First-principles data

ZrVS4 [No. 187], phosphorus-on-sulfur substitution (P_S) (next to 3 Zr), 1-in-16 doping, with +1% equibiaxial strain parallel to (0001) / r2SCAN / density of states within about 0.4 eV of the Fermi level 0.298 states/eV per atom / spin polarisation near the Fermi level 17.65 % / net spin moment of the cell 4.754 μB / largest spin moment on one atom 1.109 μB
WN (tungsten mononitride) [No. 186], titanium-on-tungsten substitution (Ti_W), doped with 25% titanium / PBE / density of states within about 0.4 eV of the Fermi level 0.521 states/eV per atom
1T-titanium diselenide / vdW-DF-C09 / density of states within about 0.4 eV of the Fermi level 0.303 states/eV per atom
Cr3Ir [Pm-3n] / r2SCAN / density of states within about 0.4 eV of the Fermi level 1.333 states/eV per atom
HfMoN2 [P-6m2], Zr substituting for Hf, 1 in 9 / r2SCAN / density of states within about 0.4 eV of the Fermi level 0.258 states/eV per atom
TiCoNiSi6 [No. 156], iron-on-cobalt substitution (Fe_Co), sublattice concentration 1/4 / PBE / density of states within about 0.4 eV of the Fermi level 0.323 states/eV per atom
Si7C6Ge [Imm2], In substituting for Si (site 3 of 4), 14.3% In / PBE+D3 / density of states within about 0.4 eV of the Fermi level 0.076 states/eV per atom
ZrTi2H3 [Ama2], neutral Ti-on-Zr antisite, 24-atom cell / PBEsol / density of states within about 0.4 eV of the Fermi level 0.663 states/eV per atom
TaMo3CN3 [No. 156] / PBE / density of states within about 0.4 eV of the Fermi level 0.344 states/eV per atom
Ba2CuHgS4 [P4/mmm], P substituting for S (5-fold site), 1 in 16 / revPBE (remark: doubtful) / density of states within about 0.4 eV of the Fermi level 0.223 states/eV per atom
Tl2WCl6 [No. 225], neutral tungsten vacancy (V_W), 36-atom simulation cell / PBE (remark: doubtful) / density of states within about 0.4 eV of the Fermi level 0.326 states/eV per atom
Ru2ZnSi [No. 123] / r2SCAN / density of states within about 0.4 eV of the Fermi level 0.730 states/eV per atom
Cu7Ni [Fm-3m] / PBEsol / density of states within about 0.4 eV of the Fermi level 0.367 states/eV per atom
Mg2AgZn [No. 225], neutral magnesium-on-silver antisite defect (Mg_Ag), 32-atom simulation cell / PBE / density of states within about 0.4 eV of the Fermi level 0.305 states/eV per atom
Sn4SiGe5 [No. 160] / r²SCAN+D3(BJ) / density of states within about 0.4 eV of the Fermi level 0.101 states/eV per atom
Pt4GeSi3 [Pm] / r²SCAN+D3(BJ) / density of states within about 0.4 eV of the Fermi level 0.248 states/eV per atom
PbSiGe2 [No. 1], neutral hydrogen interstitial (H_i), 32-atom simulation cell / PBE (remark: doubtful: it relaxed to a cell whose proportions differ from the given one's by over 8%) / density of states within about 0.4 eV of the Fermi level 0.171 states/eV per atom
NbMoS2Se2 [No. 156], neutral sulfur-on-niobium antisite defect (S_Nb), 24-atom supercell at -0.8% (0001) epitaxial strain / PBE+D3(BJ) / density of states within about 0.4 eV of the Fermi level 0.170 states/eV per atom
hcp copper [No. 194], substitutional zinc atom (Zn_Cu), 4.17% Zn-doped, under -1.2% (0001) epitaxial strain / PBE / density of states within about 0.4 eV of the Fermi level 0.329 states/eV per atom
CaCd3Ge [No. 129] / revPBE+D3(BJ) / density of states within about 0.4 eV of the Fermi level 0.404 states/eV per atom
cubic zirconium nitride, titanium-on-zirconium substitution (Ti_Zr), sublattice concentration 1/16 / PBE / density of states within about 0.4 eV of the Fermi level 0.336 states/eV per atom
Ru3Ga4 [No. 2] / PBE / density of states within about 0.4 eV of the Fermi level 0.713 states/eV per atom
In2Ga4P3Sb3 [No. 25] / r²SCAN+SOC / density of states within about 0.4 eV of the Fermi level 0.029 states/eV per atom
Fe2S3 (iron(III) sulfide) [No. 167] / r2SCAN / density of states within about 0.4 eV of the Fermi level 0.551 states/eV per atom